Calculated properties

[r2SCAN+rVV10] clean ruthenium (0001) surface, reaction [C3H8N]* + HfCp(NMe2)3 → NMe2* + [C3H8N]Hf(C5H5)(NMe2)2* (HfCp(NMe2)3 = (cyclopentadienyl)tris(dimethylamido)hafnium) at a full inhibitor layer of trimethylamine (bound by NMe3 → C3H8N* + ½ H2; 3.2 per nm²), less one molecule per cell,, simulation cell cross-section 1.57 nm² (remark: not checked against measurements; a product has no bond to the surface, and might desorb): reaction energy (from the separated reactants to the adsorbed products) = -0.13 eV
[RPBE//rev-vdW-DF2] the reaction Si(CH3)2(OH)* → Si(CH3)(OH)* + CH3* on Mo(110) (remark: not checked against measurements): reaction energy (each species adsorbed separately) = -0.17 eV